Calculated properties

Calculations on a neutral missing Ba atom in tetragonal Ba2YbTaO6 (I4/mmm, tetragonal) (30-atom supercell, referenced to the pure elements) with PET-OMat-S (machine-learned potential) yield a defect formation energy of 7.98 eV. With r²SCAN, we obtain for tetragonal Ti4FePd3 (P4/mmm, tetragonal) an electronic density of states near the Fermi level (within about 0.2 eV) of 0.943 states/eV per atom. With r²SCAN, we obtain for a neutral missing N atom (next to 3 Hf and 3 Zr) in trigonal HfZr2TaN4 (P3m1, trigonal) (32-atom host supercell) an electronic density of states near the Fermi level (within about 0.4 eV) of 0.319 states/eV per atom. Calculations on Ge substituting for C (site 3 of 3) in monoclinic KHgC3N3S3 (P21/m, monoclinic) (1 in every 12 substituted) with LDA yield a theoretical maximum gap around the Fermi energy of 1.213 eV and a theoretical E_gap (HOMO-LUMO) of 1.213 eV. Calculations on orthorhombic SnGe3 (010) (Imm2, orthorhombic) (13.7 Å slab, dangling bonds saturated with H) with LDA yield an electronic density of states near the Fermi level (within about 0.2 eV) of 0.029 states/eV per atom. With HSE06, we obtain for monoclinic LaBrI2 (010) (P21/m, monoclinic) (film thickness 11.4 Å) a theoretical band gap Eg of 3.46 eV. Calculations on the (101) surface of RhAuIn4 (P4/mmm) (11.1 Å film) with r²SCAN yield a surface energy per unit area of 0.82 J m-2. Calculations on a neutral missing Se atom (site 7 of 9) in trigonal Hf3Zr2SSe9 (P3m1, trigonal) (45-atom host supercell) with rVV10 (remark: doubtful) yield a total spin moment ms of the cell of 0.142 μ_B and a largest on-site spin moment of 0.020 μ_B. Calculations on a freestanding sheet of monoclinic Sn2PtS6 (C2/m, monoclinic) (2 ML) with HSE06+D3 yield a cleavage energy of 0.25 J m-2. Calculations on a neutral missing Zr atom in orthorhombic HfZrCu6 (Pmm2, orthorhombic) (32-atom supercell, referenced to the pure elements) with PET-OMat-S (machine-learned potential) yield a defect formation energy of 2.65 eV. With PBE0-1/3+SOC, we obtain for monoclinic Ba5SrO6 (C2/m, monoclinic) a theoretical band gap Eg of 4.85 eV. Calculations on cubic LaScAgGa (110) (F-43m, cubic) (film thickness 12.6 Å) with HISS yield a theoretical band gap Eg of 0.00 eV.